Simulation summary

compound; space group; case; functional; μ(Li) [Bohr magnetons]; trace of the relaxation volume tensor [Å³]; shortest Li-Al interatomic distance [Å]; shortest Li-Ta interatomic distance [Å]
Al1 C1 Ta2; P63/mmc; Li interstitial (Li_i); DFT-r2SCAN; 0; 7.0; 2.18; 2.81